Simulation summary

Ba2SrTi3O9 (P-3m1, #164) | TPSS (remark: doubtful: it includes the strain energy of another functional's geometry) | alloy formation enthalpy from the Pm-3m parent compounds BaTiO3 and SrTiO3: 4.580 meV atom⁻¹